Simulation summary

formula; case; method; remark; result
H-terminated Si(100)-(2×1) with one H per dimer atom; "reaction Si-H* + Cu(dmap)2 → Si-Cu(dmap)* + Hdmap (ligand exchange on a hydrogen-ended surface; dmap = 1-dimethylamino-2-propoxo), lateral cell area of 1.18 nm²"; r2SCAN+rVV10; "not checked against measurements; a lower path may exist; crowded by its periodic images; the saddle may be that of another motion"; "activation barrier relative to the adsorbed state 0.58 eV; apparent activation energy (TS relative to the separated reactants) -0.08 eV; reverse barrier height with respect to the products in their adsorbed state 0.60 eV"
β-Si3N4(0001) surface with 6.0 NH2 groups and 6.0 NH groups per nm²; "etch step (*N)2GeF2 + HF(g) + H2O(g) → (*N)GeF3···*NH + H2O(g) (HF adding across the Ge-N back bond, with H2O as the proton's relay; once the site has reacted with 1 HF; Ge in place of the reacting Si atom; the site also has a dative bond to *NH2), 1.50 nm² slab model"; RPBE//r2SCAN+rVV10; "r2SCAN+rVV10 missed its lab check on barriers; a higher saddle may lie on the way"; activation barrier relative to the adsorbed reactants 1.21 eV